La6In2NO (Fm-3m) by r2SCAN-L (remark: doubtful) → density of states within about 0.2 eV of the Fermi level 0.505 states/eV per atom
orthorhombic Cu2GeSe3 by r2SCAN+SOC → density of states within about 0.2 eV of the Fermi level 0.126 states/eV per atom
cadmium tin sulfide CdSnS2 (#123) by TASK → density of states within about 0.2 eV of the Fermi level 0.105 states/eV per atom
La2Ni2Al intermetallic (#71) by HISS → density of states within about 0.2 eV of the Fermi level 0.510 states/eV per atom
Rh2CuAl intermetallic (#123) by DFT (LDA) → density of states within about 0.2 eV of the Fermi level 1.006 states/eV per atom, mean Fermi velocity 2.828 10⁵ m/s
CaLaIr intermetallic (#156), in the unit cell of SrLaIr by vdW-DF-C09 → density of states within about 0.2 eV of the Fermi level 0.408 states/eV per atom, mean Fermi velocity 3.125 10⁵ m/s
WMoSi2C4 (#156), [0001] axis strained uniaxially by +2% by HISS → density of states within about 0.2 eV of the Fermi level 0.227 states/eV per atom, energy relative to the unstrained cell 6.879 meV/atom, uniaxial stress, positive in tension 9.888 GPa
YRhPtPd intermetallic (#47) by DFT (LDA) → density of states within about 0.2 eV of the Fermi level 1.031 states/eV per atom, mean Fermi velocity 3.487 10⁵ m/s
scandium cobalt carbide ScCo3C (#221), in the unit cell of ScRh3C by DFT-r2SCAN → density of states within about 0.2 eV of the Fermi level 0.723 states/eV per atom, spin polarisation near the Fermi level -61.45 %, largest spin moment on one atom 1.625 μB
Ca2PdAu intermetallic (#225), +0.5% equibiaxial strain in (110) by DFT-PBEsol → density of states within about 0.2 eV of the Fermi level 0.466 states/eV per atom, mean Fermi velocity 6.867 10⁵ m/s, energy relative to the unstrained cell 0.351 meV/atom, mean in-plane stress, positive in tension 0.489 GPa
Rh2Ir (Immm) by DFT (LDA) → density of states within about 0.2 eV of the Fermi level 1.117 states/eV per atom, mean Fermi velocity 4.901 10⁵ m/s
Tl4SbAsBi2 (#82) by DFT-PBEsol → density of states within about 0.2 eV of the Fermi level 0.184 states/eV per atom
1T-PdSe2, at 2 GPa by vdW-DF-C09 → density of states within about 0.2 eV of the Fermi level 0.426 states/eV per atom, mean Fermi velocity 5.888 10⁵ m/s
Zr2PtSi2 (Immm) by r2SCAN+SOC → density of states within about 0.2 eV of the Fermi level 0.508 states/eV per atom
titanium copper germanide TiCuGe (#189), in the unit cell of TiPdGe by r2SCAN-L → density of states within about 0.2 eV of the Fermi level 1.068 states/eV per atom
vanadium niobium molybdenum silicide V2NbMoSi4 (#25) by DFT-HSE06 → density of states within about 0.2 eV of the Fermi level 0.396 states/eV per atom
Ti4Zn intermetallic (#139), -2.4% equibiaxial strain in (100) by HSEsol → density of states within about 0.2 eV of the Fermi level 0.769 states/eV per atom, energy relative to the unstrained cell 15.91 meV/atom, mean in-plane stress, positive in tension -6.701 GPa
Mn3PtN antiperovskite by DFT-r2SCAN (remark: not the ground state) → density of states within about 0.2 eV of the Fermi level 0.468 states/eV per atom, spin polarisation near the Fermi level -45.34 %, largest spin moment on one atom 3.400 μB
GeSn4C (#8) by DFT-HSE06 → density of states within about 0.2 eV of the Fermi level 0.099 states/eV per atom, shear modulus (Hill average) 38.13 GPa, Young's modulus (Hill average) 95.36 GPa, Poisson's ratio (Hill average) 0.250, longitudinal speed of sound in a polycrystal 4.342 km/s, transverse speed of sound in a polycrystal 2.506 km/s
SrGa3Si (I4mm), on the lattice of SrAl3Si by HISS (remark: doubtful) → density of states within about 0.2 eV of the Fermi level 0.218 states/eV per atom
lanthanum silver arsenide LaAgAs (#187) by DFT-PBEsol → density of states within about 0.2 eV of the Fermi level 0.796 states/eV per atom, mean Fermi velocity 3.184 10⁵ m/s, shear modulus (Hill average) 45.84 GPa, Young's modulus (Hill average) 116.3 GPa, Drude plasma energy (mean over directions) 3.376 eV, Drude plasma energy (in the basal plane) 3.339 eV
D019 Fe3Ga (#194), [0001] axis strained uniaxially by -0.8% by r2SCAN+SOC → density of states within about 0.2 eV of the Fermi level 0.552 states/eV per atom, largest spin moment on one atom 2.480 μB, largest orbital moment on one atom, in size 0.044 μB; vs measured: unstrained Fe3Ga (Fm-3m): ordered moment = 2.18 μB (for Fe, 298 K, site D)
Al4BAs3Bi2 (#160), in the unit cell of Al4BAs3Sb2 by DFT-PBEsol → density of states within about 0.2 eV of the Fermi level 0.103 states/eV per atom
titanium gold silicide TiAuSi2 (#123) by WC → density of states within about 0.2 eV of the Fermi level 0.562 states/eV per atom, mean Fermi velocity 3.980 10⁵ m/s
TaVGe (Imma) by DFT-PBEsol → density of states within about 0.2 eV of the Fermi level 0.719 states/eV per atom, shear modulus (Hill average) 91.42 GPa, Young's modulus (Hill average) 238.7 GPa, Poisson's ratio (Hill average) 0.306, longitudinal speed of sound in a polycrystal 5.343 km/s, transverse speed of sound in a polycrystal 2.827 km/s
Ge3Si6C (#160) by rev-vdW-DF2 → density of states within about 0.2 eV of the Fermi level 0.075 states/eV per atom
Rh4IrAl5 intermetallic (#123) by DFT-HSE06 → density of states within about 0.2 eV of the Fermi level 0.158 states/eV per atom
yttrium iron silicide YFe2Si2 (#139) by WC → density of states within about 0.2 eV of the Fermi level 0.944 states/eV per atom
titanium tin tantalum selenide TiSnTaSe6 (#156), +1% equibiaxial strain in (10-10) by r2SCAN+D3(BJ) → density of states within about 0.2 eV of the Fermi level 0.331 states/eV per atom, energy relative to the unstrained cell 1.220 meV/atom, mean in-plane stress, positive in tension 0.822 GPa
titanium molybdenum carbide Ti2MoC (#12), in the unit cell of Ti2NbC by optB88-vdW → density of states within about 0.2 eV of the Fermi level 1.015 states/eV per atom, mean Fermi velocity 2.722 10⁵ m/s
Cs2RhClBr5 (#107) by OFR2 → density of states within about 0.2 eV of the Fermi level 0.958 states/eV per atom, spin polarisation near the Fermi level -66.37 %, largest spin moment on one atom 0.524 μB
TiLi2 (P6/mmm) by DFT (LDA) → density of states within about 0.2 eV of the Fermi level 0.852 states/eV per atom, mean Fermi velocity 3.424 10⁵ m/s